With DFT (PBEsol), we obtain for tetragonal calcium mercury fluoride CaHgF4 (P4/mmm) a shear modulus (Hill average) of 25.13 GPa, a Young's modulus (Hill average) of 69.19 GPa, a highest zone-centre vibration of the computed cell of 377.4 cm⁻¹, an energy of mixing from CaF2 and HgF2 in the Fm-3m structure of 1.600 meV/atom, a Poisson's ratio (Hill average) of 0.377 and a longitudinal speed of sound in a polycrystal of 4.469 km/s.
Calculations on SrTiNiAs2 (I-4m2) with PET-OMat-S (machine-learned potential) yield a shear modulus (Hill average) of 28.47 GPa, a Young's modulus (Hill average) of 74.47 GPa, an elastic constant C11 of 113.2 GPa, an elastic constant C12 of 45.71 GPa, an elastic constant C13 of 46.47 GPa and an elastic constant C33 of 83.47 GPa.